Calculated properties

r2SCAN+rVV10 shifted to the HSE06 gap predicts that CsHgAl2I8 in P-3 has an efficiency of an ideal solar cell 0.5 μm thick by direct absorption of 5.9 %.

r2SCAN+rVV10 shifted to the HSE06 gap gives C34H38N4O2 in P-1 an efficiency of an ideal solar cell 0.5 μm thick by direct absorption of 19.3 %.

r2SCAN+rVV10 shifted to the HSE06 gap gives tetragonal RbBr2F in P4/mmm, No. 123 an efficiency of an ideal solar cell 0.5 μm thick by direct absorption of 0.8 %.

r2SCAN+U shifted to the HSE06 gap predicts that Ag2NiGaF8 in P2/m has an efficiency of an ideal solar cell 0.5 μm thick by direct absorption of 9.7 %.

r2SCAN+rVV10 shifted to the HSE06 gap predicts that triclinic C40H24CuN6O6 in P-1, No. 2 has an efficiency of an ideal solar cell 0.5 μm thick by direct absorption of 2.0 %.

r2SCAN shifted to the HSE06 gap predicts that cubic K2CePuO6 in Fm-3m, No. 225 has an efficiency of an ideal solar cell 0.5 μm thick by direct absorption of 6.6 %.

r2SCAN+rVV10 shifted to the HSE06 gap gives triclinic C18H10F8 in P-1, No. 2 an efficiency of an ideal solar cell 0.5 μm thick by direct absorption of 5.4 %.

r2SCAN+rVV10 shifted to the HSE06 gap predicts that triclinic KAg2NpCl8 in P-1, No. 2 has an efficiency of an ideal solar cell 0.5 μm thick by direct absorption of 1.6 %.